## cubic ZnTe (space group #216), Hf-for-Zn substitution
HSE results
shortest Hf–Te bond length, q = +1: 2.74 angstrom
off-center displacement of Hf (charge state +1): 0.07 angstrom
shortest Hf–Te bond length, q = 0: 2.76 angstrom
off-center displacement of Hf (charge state 0): 0.00 angstrom
shortest Hf–Zn bond length, q = -1: 2.67 angstrom
off-center displacement of Hf (charge state -1): 0.31 angstrom